Hf₀.₅Zr₀.₅O₂:Ca (Pca2₁, 6.25% cation-site substitution, 3.12% of O sites vacant for charge balance) ((111) film at +2% biaxial strain, one quasi-random Hf15Zr15Ca2O62 cell, uniform polarization reversal through the tetragonal structure) was studied in r²SCAN+rVV10 (remark: not checked against measurements; the tetragonal structure is distorted; the reversed state isn't stable), where its Eb to reach the tetragonal phase equals 7.4 meV per formula unit.